Computed values

When magnesium tin selenide (MgSn4Se5) (space group C2/m) is calculated with DFT (r2SCAN), the atomic volume is 26.3 Å³/atom.